Simulation summary

When PdSn2S6 (P-31m) is calculated with HSE06+D3, the volume per atom is 21 Å³/atom. When Sc2ZrN3 (I4/mmm) is calculated with phonons alone in r2SCAN, at 300 K, the r2SCAN electron mean free path at room temperature, including any spin-orbit correction is 13.6 nm and the intrinsic (phonon-limited) resistivity ρe-ph at room temperature (r²SCAN plus SOC correction, if any) is 11.10 μΩ-cm. We ran ensemble Monte Carlo (on r2SCAN's valleys corrected by HSE06) on magnesium orthogermanate (Imma) (bands: hse06, direction: fastest, kelvin: 300, field: 100, length: 50) and found that its peak electron drift velocity is 2.50 10⁷ cm/s, its applied field needed to bring electrons to 90% of their highest drift velocity is 510 kV/cm, its field strength at which the electron drift velocity vd peaks is 700 kV/cm, its relative decrease in electron velocity between the peak-velocity field and twice that field is 22 %, its drift velocity of electrons in an electric field of 100 kV/cm is 1.15 10⁷ cm/s and its ensemble-averaged electron energy at a field strength of 100 kV/cm is 0.054 eV. When Ga4SbSi3P3N12 (P-43n) is calculated with r2SCAN meta-GGA, the B0 is 176 GPa. We ran r2SCAN meta-GGA on a (031)-oriented HfTa8MoGa2 surface (Cccm) and found that its surface energy is 2.4 J m-2. When Pa3Rh3Sb4 (Imm2) is calculated with r2SCAN meta-GGA, the density is 10.50 g/cm^3, the energy relative to competing phases is 382 meV/atom, the E_coh is 5.12 eV/atom and the electronic DOS g(EF) is 0.89 per eV per atom. When K3Na3MgMn12Ga4As12Te4 (P-3m1) is calculated with r2SCAN meta-GGA, the energy relative to competing phases is 103 meV/atom and the electronic DOS g(EF) is 0.05 per eV per atom. When a (140)-oriented Cs6TlGaSb4 surface (P-1) is calculated with r2SCAN meta-GGA, the surface energy is 0.2 J m-2.